DFT results

At the r²SCAN level, Hf$_2$(PO$_4$)$_2$(SeO$_4$) in Cc, No. 9 shows a mean Hf Bader volume of 10.0 Å3, a mean P Bader volume of 2.8 Å3, a mean Se Bader volume of 8.0 Å3 and a mean O Bader volume of 17.1 Å3.
According to r2SCAN+U shifted to the HSE06 gap, Zn$_2$Ni$_{11}$O$_{13}$ in Immm, No. 71 has a n$_∞$ of 2.17, an electronic dielectric constant of 4.73, a n(589 nm) of 2.24, a long-wavelength Δn of 0.009, a refractive-index anisotropy at 589 nm of 0.010 and a V$_d$ of 25.